Calculated properties

Compound, Space group, Case, experiment, Functional, Remark, Electron affinity χ [eV]
BeAg2SnS4, I-42m, "(100) surface, 13.1 Å film", -, DFT-PBEsol, -, 4.5
anatase (titanium dioxide), -, "(110) face, film 5.3 angstroms in thickness", "TiO2 (anatase, I41/amd): electron affinity 3.9 eV", DFT-PBEsol, -, 4.4
(010) PdHfSi surface, "P2₁/m, No. 11", film 3.9 angstroms in thickness, -, rev-vdW-DF2, -, 4.5
CaPS₃, "C2/m, No. 12", "2D form, 2 monolayers", -, rev-vdW-DF2, -, 4.5
(100) OsCs₂O₂Cl₄ surface, "I4/mmm, No. 139", film 7.2 angstroms in thickness, -, DFT-r2SCAN, -, 4.1
(001) SrGeN₂ surface, "P2₁/c, No. 14", film 13.1 angstroms in thickness, -, DFT-HSE06, -, 1.3
(100) HfSr₂S₄ surface, "Pbam, No. 55", film 18.2 angstroms in thickness, -, optPBE-vdW, -, 3.9
(112̄0) AlGaInAs₃ surface, "P3m1, No. 156", film 10.3 angstroms in thickness, -, DFT-HSE06, -, 4.0
(010) NiTa₂Ge surface, "P2₁/m, No. 11", film 5.4 angstroms in thickness, -, DFT-r2SCAN, -, 4.3
(001) CdRb₂O₂ surface, "Pbcn, No. 60", film 12.6 angstroms in thickness, -, PBEsol+D3, -, 1.3
(110) SnTiS₄ surface, "Imma, No. 74", film 10.0 angstroms in thickness, -, revTPSS, -, 5.3
MoSTe, -, "Mo-site W (8-fold site) in a sheet, substituted fraction x = 1/12", -, DFT-HSE06, -, 3.9
(100) Y₂Se₂Te surface, "Immm, No. 71", film 8.4 angstroms in thickness, -, WC, -, 3.5
AlSiCN, P3m1, "(11-20) surface, 6.2 Å film", -, DFT-r2SCAN, -, 2.9
(010) Al₃BNP₃ surface, "Cm, No. 8", film 5.2 angstroms in thickness, -, HSE12, -, 4.7
ordered WS₁.₄Se₀.₆, -, "S-site Te (site 3 of 7) in a sheet, substituted fraction x = 1/14", -, DFT-r2SCAN, doubtful, 3.9
CBiO₃, "R3̄m, No. 166", "2D form, 1 layer thick", -, HSE06+D3, -, 2.6
Mg2ZrO4, C2/m, "(010) surface, 5.0 Å film", -, DFT-PBEsol, -, 3.2
(010) FeSrO₂Cl surface, "C2/m, No. 12", film 7.8 angstroms in thickness, -, DFT-PBEsol, not the ground state, 3.5
(100) potassium manganese chloride surface, "P4/mbm, No. 127", film 3.4 angstroms in thickness, -, DFT-HSE06, not the ground state, 2.5
AlGeTe3, -, "neutral Ge vacancy in a sheet, 40-atom cell", -, DFT-HSE06, doubtful, 5.5
(001) CoPTe surface, "P2₁3, No. 198", film 5.8 angstroms in thickness, -, mTASK, -, 4.2
(101) OsRb₂O₄ surface, "I4̄2m, No. 121", film 5.1 angstroms in thickness, -, sX-LDA, -, 2.6
(010) InAgSTe surface, "Cc, No. 9", film 8.6 angstroms in thickness, -, DFT (LDA), -, 4.5